Calculated properties

| Compound | Symmetry | Method | Result |
|---|---|---|---|
| CuPd5In2SnSb | Pm | MACE-MPA-0 (machine-learned potential) | polycrystalline shear modulus in the Voigt-Reuss-Hill approximation 23.66 GPa; Young's modulus (Voigt–Reuss–Hill average) 65.41 GPa; highest Γ-point phonon frequency of the simulation cell 216.9 cm-1; ν_H 0.383; polycrystalline longitudinal sound velocity 3.680 km s⁻¹; aggregate shear-wave velocity V_S 1.605 km s⁻¹ |
| Sn3GeSSe7 | Cm | PET-MAD-S 1.6+D3(BJ) (machine-learned potential) | polycrystalline shear modulus in the Voigt-Reuss-Hill approximation 18.30 GPa; Young's modulus (Voigt–Reuss–Hill average) 47.27 GPa; ν_H 0.292 |